Simulation summary

Si hopping along O-Si⁴⁺-O at a Si(110)/SiO2 interface, model A (around 8: Si-O-Si 129° and 153°) at -0.1% strain by r²SCAN (VASP, relaxed, repeats: 1x2x1) => formation energy relative to the atom in crystalline Si 3.71 eV